First-principles data

crystal	symmetry	method	average volume per atom [Å³ per atom]
tetragonal ThPt2Si2	P4/nmm	SevenNet-l3i5 (machine-learned potential)	18